First-principles data

Compound	Symmetry	Method	Net magnetic moment [μB/atom]
PdCo2Y5	I4/mcm	DFT (r2SCAN)	0.0